| crystal | space group | case | theory | remark | result |
|---|---|---|---|---|---|
| In2Ni3 | P6_3/mmc | (10-11) facet, 8.5 Å thick film | MACE-MPA-0 (machine-learned potential) | - | surface energy 1.14 J/m² |
| Ga6Cu4La | P-6m2 | - | DFT (r2SCAN) | - | density of states within about 0.4 eV of the Fermi level 0.305 states/eV per atom |
| ordered Ta0.5Nb0.5S2 | C2/m | - | DFT (LDA) | - | calculated band gap 0.00 eV |
| CaLaCo4P4 | P4/mmm | (101) surface, 10.6 Å film | vdW-DF-C09 | doubtful: it includes the strain energy of another functional's geometry | surface energy 1.74 J/m² |